Computed values

Co4FeMn3 in Im-3m by PBEsol+SOC → density of states N(E) averaged over approximately E_F ± 0.4 eV 0.807 states/eV per atom, largest on-site spin moment 2.818 Bohr magnetons, magnitude of the largest atomic orbital magnetic moment 0.054 Bohr magnetons
PtAu3 in C2/m, +2.4% biaxial strain in the (001) plane by SevenNet-l3i5 (machine-learned potential) (remark: without LO-TO splitting) → highest phonon wavenumber at q = 0 (without LO–TO splitting) 137 cm^-1
B19 PdTi by DFT-PBEsol → density of states N(E) averaged over approximately E_F ± 0.2 eV 1.164 states/eV per atom, average Fermi velocity 2.949 10⁵ m/s
Br5ClCsInZn in P1 by hybrid DFT (HSE06) → average volume per atom 36.9 Å3/atom